Simulation summary

## monolayer CuAlP2S6 with a CuInP2S6-type structure, homogeneous polarization reversal with the lattice held fixed
r2SCAN+rVV10 results
remark: not checked against measurements
barrier to ferroelectric switching: 166.35 meV per 10-atom cell